Calculated properties

| Crystal | Symmetry | Case | Method | Remark | Result |
|---|---|---|---|---|---|
| 4H-SiC | - | rhodium interstitial (Rh_i), total spin moment of 0 μB in the +3 charge state and 1 μB in the +2 charge state | r²SCAN | - | ΔQ in the one-dimensional configuration coordinate diagram (+3/+2) 0.91 amu^½ Å; maximum atomic displacement between charge states +3 and +2 0.09 angstrom |
| GaAs | - | fluorine substituting for arsenic (F_As), charge +1, spin 1/2, about Cs symmetry, nucleus: As with 4 Ga at 2.44 to 2.46 Å, 2.45 Å from the atom with the most spin, mean of 2 alike | r2SCAN on HSE06 geometries | this charge is never the stable one | CQ(⁷⁵As) 17.3 MHz; Voronoi spin population of the atom 0.057 electrons |
| C_Si substitutional defect at the coincidence-site interface of tetragonal-phase MoSi2(110) and Ti-terminated TiN(111) | - | solute coverage 1 atom per 0.71 nm², 4:9 coincidence cell, 0.1° rotation, TiN strained 0.9% and 0.6% | GGA-PBEsol | the same calculation in r2SCAN missed its lab check; an idealized interface, with no sites tried inside the TiN; the conductor would break within itself first | Rice-Wang change in work of separation per solute atom, solute on the MoSi2 fracture surface (negative if embrittling) 0.35 eV |
| zinc-blende Si0.5Ge0.5 | #216 | nickel substituting for silicon (Ni_Si), chemically ordered alloy, total spin moment of 1 μ_B in the +1 charge state and 2 μ_B in the 0 charge state | HSE | the same atoms are lower as another defect; the spin is unsure; from an extrapolated curve; such values missed their lab check | relaxation energy in charge state +1, from the equilibrium geometry of charge state 0 0.05 eV; Huang–Rhys factor S for relaxation in charge state +1 from the geometry of charge state 0 3.6 |
| gaseous RuH2(PF3)3 | - | name: dihydridotris(trifluorophosphine)ruthenium | ωB97X-D3(BJ) | - | zero-point energy correction 1.327 eV |
| amorphous In-Zn mixed oxide with a molar In-to-Zn ratio of 1:3 | - | O atom (bonded to 4 Zn at 1.95 to 2.10 Å), pristine structure from quench run 4 | HSE06 on r2SCAN geometries | such values missed their lab check; a learned potential made the glass | oxygen-17 quadrupolar coupling C_Q 1.55 MHz |
| N(CH3)2 overlayer on Ti5Si3(0001) with both Si and Ti exposed | - | surface cell area 1.44 nm² | r2SCAN+rVV10//rev-vdW-DF2 | not checked against measurements; a forced packing, past saturation; run without spin, with rev-vdW-DF2's change with spin added | adlayer formation energy per adsorbate at 6.3 nm⁻², from CH4(g), NH3(g) and H2(g) 1.68 eV |
| amorphous multicomponent oxide with In, Ga and Zn cations in a mole ratio of 2:2:1 | - | O atom (bonded to 1 In, 2 Ga and 1 Zn; 3.81 Å from the defect) at interstitial H (charge +1; as a hydroxyl; nearest metals Ga at 2.5 Å, Ga at 2.5 Å, In at 2.6 Å, Ga at 2.7 Å and In at 3.1 Å) | HSE06 on r2SCAN geometries | such values missed their lab check; a learned potential made the glass | oxygen-17 quadrupolar coupling C_Q 3.62 MHz |